Simulation summary

bond scission of adsorbed Al(CH3)2Cl that gives Al(CH3)2* and Cl* on tungsten (110) | harmonic transition-state theory on RPBE//rev-vdW-DF2 (remark: it probably has a faster way to split) | log10 of the forward rate constant in s⁻¹ (200 °C) 11.9 | log10 of the forward rate constant in s⁻¹ (300 °C) 12.0 | log10 of the forward rate constant in s⁻¹ (400 °C) 12.1 | log10 of the backward rate constant in s⁻¹ (300 °C, per site at unit coverages) 9.1 | log10 of the reaction probability per collision from the gas (300 °C) 0.0
polar orthorhombic HfO2 with Ce substituting for 6.25% of the cations, (111) film, biaxial strain ε = 0%, one quasi-random cation arrangement in a Hf30Ce2O64 cell | r2SCAN+rVV10 | mean Bader charge of Ce 2.41 e | mean Bader charge of Hf 2.73 e | mean Bader charge of O -1.36 e
adsorbate-free Ru (0001) facet, surface Ru atom (bonded to H and 9 Ru, and to Si of the adsorbate; 0.1 Å above the adsorbate-free surface's top heavy atom; one of 2 alike) beside reacted SiH2(NEt2)2 (split into C8H20N2Si (on Ru) and 2 × H (on Ru)), θ = 0.63 nm⁻² | r2SCAN ΔSCF on r2SCAN+rVV10 geometries (remark: its lab check passed, but had no case like this; other products may be lower) | core-level Ru 3d5/2 binding energy (from the Fermi level, calibrated to one measured line) 279.61 eV | core-level Ru 3d5/2 binding-energy shift (relative to the substrate's own line) -0.39 eV | initial-state part of the Ru 3d5/2 shift (relative to the substrate's own line) -0.40 eV | final-state (screening) part of the Ru 3d5/2 shift (relative to the substrate's own line) 0.01 eV
amorphous phase of In-Ga-Zn-O with 1:1:2 cation stoichiometry, In atom (bonded to 5 O; 3.29 Å from the defect) at interstitial H (charge -1; as a hydroxyl; nearest metals Zn at 2.3 Å, Zn at 2.3 Å, Ga at 2.5 Å, Ga at 2.8 Å and In at 3.0 Å) | HSE06 on r2SCAN geometries (remark: such values missed their lab check, which had only other elements; a learned potential made the glass; metals trap two of the electrons, and in HSE06 such forms are almost never as stable as charge +1) | quadrupole coupling C_Q of ¹¹⁵In -167 MHz
anatase cell of 16 TiO2 units with 1 La and 1 Ta occupying Ti positions, lowest-energy configuration found, zero stress, space group C2, axes of the ideal anatase cell with a ≤ b | DFT-PBEsol (remark: not checked against measurements; the cell is polar, so this may be a frozen ferroelectric's response; includes local shifts around the defects) | ionic polarization from formal charges 3.4 μC/cm²
H-covered Si0.5Ge0.5(100)-(2×1) in which both atoms of every dimer carry one H each, reaction Ge-H* + SiHCl3 → Ge-SiHCl2* + HCl, cell footprint 1.22 nm² | rev-vdW-DF2//r2SCAN+rVV10 (remark: not checked against measurements; one random arrangement of the alloy; other bonds change too) | reaction energy (from the separated reactants to the adsorbed products) 0.23 eV | reaction energy (from the separated reactants to the separated products) 0.37 eV | desorption energy of the gaseous product 0.13 eV
(40-45) twin boundary in WC-type TaN | DFT-r2SCAN (remark: not checked against measurements; a lower structure may exist) | work of separation to the crystal's plain, relaxed faces 4.30 J/m²
β-Si3N4, nearest-neighbor P_Si–H_i pair, charge -2, C1 symmetry, atom: the defect's H, with 1 N as neighbours | DFT-r2SCAN | distance H···N (to the nearest acceptor that the N-H faces) 2.05 Å | distance N···N (to the nearest acceptor that the N-H faces) 2.96 Å | angle N-H···N (to the nearest acceptor that the N-H faces) 147 degrees
hydrogenated amorphous silicon carbide (a-SiC:H, 42 at.% H, Si40C44H60 cell), one H2O molecule, lowest-energy solute site in one amorphous cell, centred 2.12 Å from the nearest atom of the solute-free host, minimum solute–host separation r(H–H) = 1.82 Å | r2SCAN+rVV10 (remark: not checked against measurements; the glass is a bond-switching model) | solution energy (from the free gas, negative if bound) -0.29 eV | zero-point correction to the solution energy 0.08 eV
aqueous half-reaction [MoCl4(H2O)2] + e⁻ ⇌ [MoCl4(H2O)2]⁻ | LC-ωPBE-D3(BJ)/SMD//B3LYP-D4 with no outer waters and a literature proton hydration energy (remark: the same calculation in ωB97M-V/SMD missed its lab check; the method's mean absolute error on like measurements is 0.44 V) | standard reduction potential vs SHE 0.94 V
interstitial O atom in a symmetric Mo(110)/amorphous Al2O3/Mo(110) structure, interface #1, 2.1 Å from the electrode's outermost atomic layer, 8.9×10¹³/cm² | DFT-PBEsol (remark: one site in one model; only its sign was checked against measurements) | shift of the electron barrier (positive if the effective work function rises) -0.05 eV
amorphous In-Ga oxide (In:Ga = 1:2), O atom (bonded to 2 In and 1 Ga; 3.30 Å from the defect) at an O vacancy holding two H (charge 0; as two H on metals; the missing O was bonded to 4 Ga; nearest metals Ga at 1.6 Å, Ga at 2.1 Å, Ga at 2.3 Å, Ga at 2.3 Å and Ga at 3.2 Å) | DFT-r2SCAN (remark: not checked against measurements; a learned potential made the glass; with the core hole its sign may differ) | initial-state O 1s binding-energy shift (relative to its element's mean in the defect-free film) 0.11 eV | initial-state O 1s binding-energy shift (relative to the same atom without the defect) 0.03 eV
Co (space group P63/mmc, No. 194), Cu substituting for Co at an ⟨a⟩-type edge dislocation on the prismatic plane, b = 1/3⟨11-20⟩, line direction [0001], slip plane (1-100), one defect per 8.2 Å of dislocation line | RPBE | distance from Cu to its nearest atom (at the core) 2.47 Å | Löwdin charge of Cu (at the core) 0.36 e | Hirshfeld moment of Cu (at the core) 0.06 μB | distance of its best site from the core's centre 1.3 Å | excess Voronoi volume of its best site in the clean core 18.3 %
a-In-Zn-O (cation ratio In:Zn = 1:1), O atom (bonded to 2 In and 2 Zn; 3.06 Å from the defect) at an O vacancy (charge 0; the missing O was bonded to 2 In and 1 Zn; nearest metals Zn at 1.7 Å, In at 1.7 Å, In at 2.1 Å, In at 3.2 Å and In at 3.4 Å) | LAK on r2SCAN geometries (remark: such values missed their lab check; a learned potential made the glass) | quadrupole coupling C_Q of ¹⁷O -1.42 MHz
a-In-Zn-O (cation ratio In:Zn = 1:3), In atom (neighbours O at 2.16, 2.18, 2.19, 2.20, 2.24 and 2.45 Å; nearest metal Zn at 2.96 Å; 4.02 Å from the defect) at an O vacancy (charge +1; the missing O was bonded to 1 In and 3 Zn; nearest metals Zn at 1.6 Å, In at 2.1 Å, Zn at 2.1 Å, Zn at 2.5 Å and Zn at 3.1 Å) | DFT-r2SCAN (remark: not checked against measurements; a learned potential made the glass; it may ionize in a larger cell; this method's Ga and In couplings were 30 to 70% too small in two measured radicals; the isotropic part lacks core polarization; this form is never the stable one in HSE06) | isotropic ¹¹⁵In hyperfine coupling 122 MHz | principal ¹¹⁵In hyperfine value (smallest in size) 121 MHz | principal ¹¹⁵In hyperfine value (middle in size) 121 MHz | principal ¹¹⁵In hyperfine value (largest in size) 122 MHz
bare TiN(100), reaction [C4H10N]* + MoCl5 → Cl* + [C4H10N]MoCl4 at a full inhibitor layer of butylamine (bound by BuNH2 → C4H10N* + ½ H2; 5.6 per nm²), 1.78 nm² cell, gas at 10 Pa | transition-state theory on r2SCAN+rVV10 (remark: not checked against measurements; from a constrained structure, not a true saddle; the top may be a constrained point on the way into the layer; with estimated vibrations) | log10 of the reaction probability per collision (400 °C) 0.0
α-quartz SiO2 (space group P3221, No. 154), nearest-neighbor V_O–V_Si pair, spin-polarized, total moment 1 μB at charge state +1 and 0 μB at charge state 0 | DFT-r2SCAN (remark: one charge is never the lowest (negative U)) | mass-weighted displacement ΔQ between the charge states (+1/0) 3.09 amu^½ Å | largest displacement of an atom between the charge states (+1/0) 0.28 Å
hydroxylated (10-10) face of wurtzite-phase ZnO with singly coordinated OH at 3.0 nm⁻², bridging OH at 3.0 nm⁻² and molecular H2O at 3.0 nm⁻², band of the symmetric O-H stretch of hydrogen-bonded OH2 bonded to Zn (4 modes per cell), cell covering 1.3 square nanometres | DFT-PBEsol (remark: such values missed their lab check in r2SCAN+rVV10) | harmonic wavenumber (intensity-weighted mean) 2778 cm-1
h-BN (space group P63/mmc, No. 194), nearest-neighbor V_B–H_i pair, at the measured lattice, charge -1, spin 1/2, about C2v symmetry, nucleus: N with 3 B at 1.44 to 1.48 Å, 2.46 Å from the atom with the most spin, mean of 2 alike | r2SCAN on HSE06 geometries | quadrupole coupling eQVzz/h of ¹⁴N -0.09 MHz | net spin on the atom (in its Voronoi cell) 0.025 electrons
CH3C(CH2)CH3 adsorbed on Rh(111) | rev-vdW-DF2 | shortest bond from adsorbate C to surface Rh 2.13 Å | longest C-C bond length within the adsorbate 1.51 Å
CrB-type VB | DFT-PBEsol (remark: not checked against measurements) | ballistic conductance per area (across the (001) plane) 0.636 ×10¹⁵ S/m² | ballistic conductance per area (across the (100) plane) 0.500 ×10¹⁵ S/m² | ballistic conductance per area (across the (010) plane) 0.633 ×10¹⁵ S/m² | ballistic conductance per area (across the (110) plane) 0.519 ×10¹⁵ S/m² | ballistic conductance per area (across the (101) plane) 0.560 ×10¹⁵ S/m² | ballistic conductance per area (across the (011) plane) 0.637 ×10¹⁵ S/m²
the gas-phase reaction HfCp2Cl2 + SiH(NH2)3 → HfHCpCl2 + Si(NH2)3(cyclo[CHCHCHCHCH]), second reactant: a molecular model of a hydride on nitride; surface modeled: silicon nitride | transition-state theory with Eckart tunneling on ωB97M-V//ωB97X-D3(BJ) (remark: not checked against measurements) | log10 of the reaction probability per collision (100 °C, high-pressure limit) -30.5 | log10 of the reaction probability per collision (200 °C, high-pressure limit) -25.5 | log10 of the reaction probability per collision (300 °C, high-pressure limit) -22.2 | log10 of the reaction probability per collision (400 °C, high-pressure limit) -19.8
Bi-doped Si (Fd-3m, 3.12 at.% substitutional Bi, 1.5×10²¹ cm⁻³), periodic neutral impurities, r2SCAN lattice of the undoped host | DFT-r2SCAN (remark: not checked against measurements) | change from spin-orbit coupling in the Fermi level's depth in the band (undoped host with as many electrons in rigid bands) 0.000 eV
monoclinic-phase (001) HfO2 on top of a-SiO2, O atom (bonded to 1 Si at 1.71 Å and 2 Hf at 2.11 to 2.14 Å; 2.1 Å from the defect's centre; at the interface) at an O vacancy (charge -2; 0.2 Å into the monoclinic HfO2 from the interface) in a stack | DFT-HSE06 (remark: one small model of the interface) | intrinsic-atomic-orbital (IAO) charge of O (ground state) -0.82 e
gas-phase reaction La(NEtMe)3 → La(NEtMe)2 + NEtMe | a collision-limit estimate on PBE0-D3(BJ) (remark: not checked against measurements) | log10 of an upper bound on the high-pressure rate constant in s⁻¹ (200 °C) -14.8 | log10 of an upper bound on the high-pressure rate constant in s⁻¹ (300 °C) -8.7 | log10 of an upper bound on the high-pressure rate constant in s⁻¹ (400 °C) -4.4
O_3≡Si• defect near the interface of SiO2 on the polar faces of 4H-SiC, 4.6 Å into the amorphous SiO2 from interface 1, the Si face, (0001), of 4H-SiC against SiO2, total charge 0, reaction: Si-F + H2O → Si-OH + HF | RPBE (remark: one path at one site in one model; not checked against measurements) | reaction energy (final less initial state) 0.20 eV
HF-facilitated splitting of the Si–N linkage of Si(NH2)3-N(SiH3)2 (a molecular model of silicon nitride) by water in aqueous media, 1 M etchant, 3 more waters treated explicitly, associative channel | LC-ωPBE-D3(BJ)/SMD//B3LYP-D4 (remark: this method missed its lab check) | Gibbs energy of the sixth intermediate relative to the separated reactants (adduct, 25 °C) -19.2 kJ/mol | Gibbs energy of the seventh transition state relative to the separated reactants (Si-N breaks, 25 °C) -9.2 kJ/mol | Gibbs energy of the product complex relative to the separated reactants (25 °C) -80.4 kJ/mol
amorphous In-Ga-Zn oxide (In:Ga:Zn = 1:3:2), O atom (neighbours Zn at 1.86 Å (which has 2 O), Ga at 1.87 Å (5 O), Zn at 1.97 Å (4 O); 1.79 Å from the defect) at an O vacancy holding one H (charge 0; as H on metal; the missing O was bonded to 2 Ga and 1 Zn; nearest metals Zn at 1.4 Å, Ga at 1.9 Å, Ga at 2.3 Å, Zn at 3.1 Å and Zn at 3.7 Å) | LAK on r2SCAN geometries (remark: not checked against measurements; a learned potential made the glass; this form is never the stable one in HSE06) | isotropic ¹⁷O hyperfine coupling -38.2 MHz | principal ¹⁷O hyperfine value (smallest in size) -25.1 MHz | principal ¹⁷O hyperfine value (middle in size) -25.3 MHz | principal ¹⁷O hyperfine value (largest in size) -64.3 MHz
the aqueous oxidation of the Si-Si bond of SiH2-SiH2 in the ring SiH2(SiH2)5 (a cluster model of amorphous silicon) by HO2⁻, 3 further explicit waters, etchant at 1 mol/L, multistep oxidation | LC-ωPBE-D3(BJ)/SMD//B3LYP-D4 (remark: this method missed its lab check) | Gibbs energy of the reactant complex relative to the separated reactants (25 °C) 30.9 kJ/mol | Gibbs energy of the first transition state relative to the separated reactants (Si-O forms, 25 °C) 38.1 kJ/mol | Gibbs energy of the intermediate relative to the separated reactants (adduct, 25 °C) 29.3 kJ/mol | Gibbs energy of the second transition state relative to the separated reactants (Si-O forms, Si-Si breaks, O-O breaks and H transfer, 25 °C) 72.7 kJ/mol | Gibbs energy of the product complex relative to the separated reactants (25 °C) -470.1 kJ/mol
SiMe3Cl adsorbed on a free monolayer of MoS2, intact molecule, surface coverage 0.72 nm^-2 | ωB97M-V//r2SCAN+rVV10 (remark: not checked against measurements) | adsorption energy (negative if bound) -0.46 eV
unsupported w-GaN(11-20) film (P6_3mc, 10 cation layers), 1 NH3 adsorbed on each surface per 29 Å² cell | r2SCAN+rVV10 (remark: not checked against measurements) | mean bond length of N bound to 3 cations (at the surface) 1.88 Å | mean Bader charge of N bound to 3 cations (at the surface) -1.56 e | mean bond length of NH bound to 3 cations (at the surface) 1.95 Å | mean Bader charge of NH bound to 3 cations (at the surface) -1.05 e | mean bond length of NH2 bound to 1 cation (at the surface) 1.89 Å | mean Bader charge of NH2 bound to 1 cation (at the surface) -0.57 e
HfO2 (T phase, P42/nmc symmetry), film constrained in plane to the (011) net of the polar phase, biaxially strained by 0%, in its own energetically favored orientation | DFT (LDA) (remark: the same calculation in r2SCAN+rVV10 missed its lab check; functionals disagree widely) | mean static permittivity (at fixed strain) 70.2 | static permittivity normal to the film (at fixed strain, with its fourfold axis in the film's plane) 105.0 | lowest principal static permittivity (at fixed strain) 17.7 | middle principal static permittivity (at fixed strain) 87.8 | highest principal static permittivity (at fixed strain) 105.0